{"formula": "amorphous Ga-Zn oxide (Ga:Zn = 2:1)", "case": "O atom (bonded to 3 Ga; 2.62 Å from the defect) at an O vacancy (charge +2; the missing O was bonded to 2 Ga and 1 Zn; nearest metals Ga at 2.3 Å, Zn at 2.3 Å, Ga at 2.4 Å, Ga at 3.1 Å and Ga at 3.4 Å)", "xc": "LAK on r²SCAN geometries", "remark": "such values missed their lab check; a learned potential made the glass", "¹⁷O quadrupole coupling C_Q (eQV_zz/h) [MHz]": 6.10}
{"formula": "amorphous In-Ga-Zn-O (In:Ga:Zn = 1:3:6)", "case": "O atom (bonded to 1 Ga and 3 Zn; 3.67 Å from the defect) at an O vacancy (charge +2; the missing O was bonded to 1 In and 3 Zn; nearest metals Zn at 2.2 Å, Zn at 2.2 Å, Zn at 2.3 Å, In at 2.4 Å and Zn at 3.0 Å)", "xc": "HSE06 on r²SCAN geometries", "remark": "such values missed their lab check; a learned potential made the glass; includes a lasting rearrangement of the glass", "¹⁷O quadrupole coupling C_Q (eQV_zz/h) [MHz]": -1.99}
{"formula": "amorphous ternary oxide containing gallium and zinc in a mole ratio of 5 to 1", "case": "O atom (bonded to 3 Ga; 2.81 Å from the defect) at interstitial H (charge -1; as H on metal; nearest metals Ga at 1.6 Å, Ga at 1.6 Å, Ga at 2.9 Å, Ga at 3.0 Å and Ga at 3.3 Å)", "xc": "HSE06 on r²SCAN geometries", "remark": "such values missed their lab check; a learned potential made the glass; usually not the lowest form at this charge", "¹⁷O quadrupole coupling C_Q (eQV_zz/h) [MHz]": 6.23}
{"formula": "amorphous In-Ga-Zn-O (In:Ga:Zn = 3:2:1)", "case": "O atom (bonded to 3 In and 1 Zn at 1.94 to 2.54 Å), melt-quench model no. 4, without defects", "xc": "LAK on r²SCAN geometries", "remark": "such values missed their lab check; a learned potential made the glass", "¹⁷O quadrupole coupling C_Q (eQV_zz/h) [MHz]": 4.55}
{"formula": "amorphous ternary oxide containing gallium and zinc in a mole ratio of 1 to 1", "case": "O atom (bonded to 2 Ga and 1 Zn at 1.83 to 2.06 Å), melt-quench model no. 6, without defects", "xc": "LAK on r²SCAN geometries", "remark": "such values missed their lab check; a learned potential made the glass", "¹⁷O quadrupole coupling C_Q (eQV_zz/h) [MHz]": 4.91}
{"formula": "amorphous In-Ga-Zn-O (In:Ga:Zn = 10:1:1)", "case": "O atom (bonded to 4 In; 2.82 Å from the defect) at an O vacancy (charge +2; the missing O was bonded to 4 In; nearest metals In at 2.3 Å, In at 2.5 Å, In at 2.5 Å, In at 3.1 Å and In at 3.6 Å)", "xc": "r2SCAN", "remark": "such values missed their lab check; a learned potential made the glass", "¹⁷O quadrupole coupling C_Q (eQV_zz/h) [MHz]": 3.38, "electric field gradient asymmetry parameter": 0.49}
{"formula": "amorphous ternary oxide containing indium and zinc in a mole ratio of 1 to 3", "case": "O atom (bonded to 1 In and 3 Zn; 3.14 Å from the defect) at interstitial H (charge -1; as a hydroxyl; nearest metals Zn at 2.5 Å, Zn at 2.6 Å, Zn at 2.7 Å, Zn at 2.7 Å and Zn at 2.8 Å)", "xc": "HSE06 on r²SCAN geometries", "remark": "such values missed their lab check; a learned potential made the glass; it may ionize in a larger cell; metals trap two of the electrons, and in HSE06 such forms are almost never as stable as charge +1; includes a lasting rearrangement of the glass", "¹⁷O quadrupole coupling C_Q (eQV_zz/h) [MHz]": 2.39}
{"formula": "amorphous ternary oxide containing indium and gallium in a mole ratio of 2 to 1", "case": "O atom (bonded to 1 In and 3 Ga; 2.68 Å from the defect) at an O vacancy holding two H (charge 0; as two H on metals; the missing O was bonded to 1 In and 2 Ga; nearest metals Ga at 2.0 Å, Ga at 2.1 Å, In at 2.4 Å, In at 2.9 Å and Ga at 3.6 Å)", "xc": "LAK on r²SCAN geometries", "remark": "such values missed their lab check; a learned potential made the glass", "¹⁷O quadrupole coupling C_Q (eQV_zz/h) [MHz]": 2.10}